Calculated properties

- Sc2SiTe (R3m, rhombohedral), using the Sc2GeTe cell parameters: LDA DOS within ~0.2 eV of EF 0.336 states/eV per atom, mean Fermi speed 4.157 10⁵ m/s
- La2YSn (P4/mmm, tetragonal): r2SCAN+SOC DOS within ~0.2 eV of EF 1.177 states/eV per atom, mean Fermi speed 3.199 10⁵ m/s
- C54-TiSi2, +2.4% axial strain along [001] at fixed cross-section: SCAN+rVV10 DOS within ~0.2 eV of EF 0.363 states/eV per atom, axial stress under uniaxial loading (tensile positive) 9.009 GPa
- CaCu4P2 (R-3m, rhombohedral): r2SCAN DOS within ~0.2 eV of EF 0.185 states/eV per atom
- YCu6Sb (P4/mmm): optPBE-vdW DOS within ~0.2 eV of EF 0.509 states/eV per atom
- CaIrRh (Imma): MS-B86bl DOS within ~0.2 eV of EF 0.948 states/eV per atom
- AuIn (P21/m, monoclinic): HSE06 DOS within ~0.2 eV of EF 0.252 states/eV per atom, mean Fermi speed 12.42 10⁵ m/s
- Al3Ge (Fm-3m): WC (remark: doubtful: the k-mesh, or the interpolation on it, may be too coarse) DOS within ~0.2 eV of EF 0.375 states/eV per atom, mean Fermi speed 12.62 10⁵ m/s
- L12 VIr3: r2SCAN DOS within ~0.2 eV of EF 0.484 states/eV per atom, mean Fermi speed 5.198 10⁵ m/s, ħω_p (directional average) 5.581 eV, product of resistivity and electron mean free path, averaged over directions 10.77 10⁻¹⁶ Ω m²
- ZrIrCoAl (F-43m), +2.4% biaxial strain in the (001) plane: BEEF-vdW DOS within ~0.2 eV of EF 0.324 states/eV per atom, mean Fermi speed 3.907 10⁵ m/s, spin polarization P close to the Fermi level 93.28 %, largest atomic spin magnetic moment 1.052 μB, strain energy 12.81 meV per atom, half-trace of the in-plane stress tensor (compression negative) 5.573 GPa
- HfTiIr2Ag2Ga2 (P-4m2, tetragonal), using the HfTiIr2Cu2Ga2 cell parameters: LDA DOS within ~0.2 eV of EF 0.660 states/eV per atom
- ordered Sn0.25Ge0.125Si0.625 (P3m1, trigonal), (0001) in-plane biaxial strain of -0.8%: OFR2 DOS within ~0.2 eV of EF 0.085 states/eV per atom, strain energy 1.780 meV per atom, half-trace of the in-plane stress tensor (compression negative) -1.371 GPa
- PdAu2In (I-4m2, tetragonal): r2SCAN DOS within ~0.2 eV of EF 0.369 states/eV per atom, mean Fermi speed 9.382 10⁵ m/s, E − E(P4/mmm) 5.86 meV per atom
- BaCa2Al (P4/mmm, tetragonal), using the BaCa2Mg cell parameters: r2SCAN (remark: doubtful) DOS within ~0.2 eV of EF 1.092 states/eV per atom
- HfTiMnPd (P4mm, tetragonal): r2SCAN+rVV10 DOS within ~0.2 eV of EF 0.607 states/eV per atom, mean Fermi speed 4.291 10⁵ m/s
- TiCoIrAl (Pmmm, orthorhombic), using the TiCoNiAl cell parameters: PBEsol DOS within ~0.2 eV of EF 0.621 states/eV per atom, mean Fermi speed 3.144 10⁵ m/s, spin polarization P close to the Fermi level 2.71 %, largest atomic spin magnetic moment 0.617 μB, ħω_p (directional average) 4.064 eV, product of resistivity and electron mean free path, averaged over directions 12.34 10⁻¹⁶ Ω m²
- InAlPSb (R3m, rhombohedral), (0001) in-plane biaxial strain of -2.4%: WC DOS within ~0.2 eV of EF 0.128 states/eV per atom
- B2 PdCu (Pm-3m): r2SCAN+rVV10 DOS within ~0.2 eV of EF 0.833 states/eV per atom, mean Fermi speed 3.432 10⁵ m/s, ħω_p (directional average) 6.049 eV, product of resistivity and electron mean free path, averaged over directions 9.414 10⁻¹⁶ Ω m²
- LaMo2Ge2C (P4/mmm, tetragonal): HSE12s DOS within ~0.2 eV of EF 0.325 states/eV per atom, modulus of rigidity (Hill average) 111.2 GPa, polycrystalline Young's modulus (Hill) 275.5 GPa, elastic constant C11 394.8 GPa, elastic constant C12 90.58 GPa, elastic constant C13 85.01 GPa
- MnAg2AuS4 (I-42m, tetragonal), (001) in-plane biaxial strain of -0.5%: r2SCAN+rVV10 DOS within ~0.2 eV of EF 0.481 states/eV per atom, spin polarization P close to the Fermi level 51.99 %, largest atomic spin magnetic moment 3.006 μB, strain energy 0.079 meV per atom, half-trace of the in-plane stress tensor (compression negative) -0.131 GPa
- PtLiZn (I4mm, tetragonal): HSE06 DOS within ~0.2 eV of EF 0.198 states/eV per atom, mean Fermi speed 9.472 10⁵ m/s
- La2YO3 (P-3m1): PBEsol DOS within ~0.2 eV of EF 0.454 states/eV per atom, modulus of rigidity (Hill average) 78.34 GPa, polycrystalline Young's modulus (Hill) 198.7 GPa, elastic constant C11 242.4 GPa, elastic constant C12 71.82 GPa, elastic constant C13 113.3 GPa
- AgInSb2 (Pmm2, orthorhombic): LAK DOS within ~0.2 eV of EF 0.482 states/eV per atom, mean Fermi speed 8.368 10⁵ m/s
- MnPt2Ga (P4/mmm): PBEsol (remark: not the ground state) DOS within ~0.2 eV of EF 0.278 states/eV per atom, mean Fermi speed 4.636 10⁵ m/s, spin polarization P close to the Fermi level -65.60 %, modulus of rigidity (Hill average) 86.51 GPa, polycrystalline Young's modulus (Hill) 227.8 GPa, elastic constant C11 293.1 GPa